Calculated properties

Calculations on Cu6Sn (space group R-3m) with LAK yield a density of states within about 0.2 eV of the Fermi energy of 0.280 states/eV per atom.
Calculations on Ti2MnIr2CoAl2 (space group P-4m2) with AM05 yield a density of states within about 0.2 eV of the Fermi energy of 0.355 states/eV per atom and a highest spin magnetic moment among all atomic sites of 0.030 μ_B.
With r2SCAN-L, we obtain for Ge3Se2S (space group Amm2) a density of states within about 0.2 eV of the Fermi energy of 0.069 states/eV per atom.
With mBEEF, we obtain for Mg4FeSTe4 (space group I-4) a density of states within about 0.2 eV of the Fermi energy of 0.528 states/eV per atom, a spin polarisation near the Fermi level of -100 % and a highest spin magnetic moment among all atomic sites of 3.427 μ_B.
Calculations on A15 V3Ge (space group Pm-3n) with optB86b-vdW yield a density of states within about 0.2 eV of the Fermi energy of 1.582 states/eV per atom.
Calculations on UPtSn (space group F-43m) with LDA yield a density of states within about 0.2 eV of the Fermi energy of 2.362 states/eV per atom, a Fermi velocity averaged over the Fermi surface of 0.526 10⁵ m/s, a spin polarisation near the Fermi level of 95.42 %, a Voigt–Reuss–Hill shear modulus of 41.16 GPa, an isotropic Young's modulus in the Voigt–Reuss–Hill (VRH) scheme of 112.1 GPa and an elastic stiffness constant C11 of 205.4 GPa.
Calculations on TiPd3 (space group Pmmn) (+3% equibiaxial strain in (001)) with PBEsol (remark: doubtful: the average over energy may be far from the value at the Fermi level itself, and can even change the other way) yield a density of states within about 0.2 eV of the Fermi energy of 0.521 states/eV per atom.
Calculations on Sc2BC2 (space group I4/mmm) (-0.75% equibiaxial strain in (001)) with WC yield a density of states within about 0.2 eV of the Fermi energy of 0.363 states/eV per atom.
With MGGAC, we obtain for MnFe4Pd2Ni (space group P4/mmm) (under uniaxial strain of +1.2% in the [100] direction) a density of states within about 0.2 eV of the Fermi energy of 0.647 states/eV per atom, a spin polarisation near the Fermi level of -60.44 % and a highest spin magnetic moment among all atomic sites of 3.641 μ_B.
With vdW-DF-C09, we obtain for Pd2NiSn (space group P4/nmm) a density of states within about 0.2 eV of the Fermi energy of 0.444 states/eV per atom.
Calculations on YLu2Ag3 (space group P4/mmm) with r2SCAN yield a density of states within about 0.2 eV of the Fermi energy of 0.537 states/eV per atom.
With r2SCAN+rVV10, we obtain for TaMoAsP (space group Imm2) (under uniaxial strain of +1.5% in the [100] direction) a density of states within about 0.2 eV of the Fermi energy of 0.357 states/eV per atom and a Fermi velocity averaged over the Fermi surface of 5.073 10⁵ m/s.